Computed values

We ran DFT-r2SCAN on Y3NiGa10 in Pmmm, #47 and found that its volume per atom is 18.7 A^3/atom.
We ran DFT-r2SCAN on Mg2InN in Cmcm, #63 and found that its net magnetic moment μ is 0.00 μB per atom.
When Y5Ru2O12 in C2/m, #12 is calculated with DFT-r2SCAN, the mass per unit volume is 5.60 g/cm3, the E_compound − E_competing phases is -27 meV/atom and the atomization energy per atom is 6.55 eV atom⁻¹.
We ran r2SCAN with the coupling to phonons on In2Ti5N3 in R-3m, #166 and found that its Sommerfeld coefficient γ (r2SCAN, SOC-corrected where applicable) is 19.81 mJ/(mol K²).
We ran DFT-r2SCAN on the (01-12) surface of Ba3La4O9 in R3 (remark: perhaps lowered by a distortion) and found that its specific surface energy is 0.72 J/m².
When In3VO6 in R-3, #148 is calculated with DFT-HSE06, the calculated minimum direct band gap is 1.74 eV.
When Si2Te in Cmcm is calculated with r2SCAN+rVV10 (remark: without scattering by electrons), the κL along a at 300 K (BTE, r2SCAN) is 25.61 W/mK, the BTE-calculated b-direction phonon thermal conductivity κph at 300 K in r2SCAN is 1.25 W/mK, the lattice thermal conductivity κL in the c direction at 300 K from the phonon BTE with the r2SCAN functional is 17.14 W/mK, the lattice contribution to the thermal conductivity at 300 K (directional average, single isotope per element, r2SCAN + BTE) is 15.94 W/mK and the largest principal value of the lattice thermal conductivity tensor at 300 K from r²SCAN with van der Waals interactions is 25.6 W/mK.
We ran DFT-r2SCAN on Zr9TiIn2 in P4/mmm, #123 and found that its mass per unit volume is 6.84 g/cm3, its E_compound − E_competing phases is 31 meV/atom, its atomization energy per atom is 5.23 eV atom⁻¹ and its total DOS at the Fermi energy is 0.89 per eV per atom.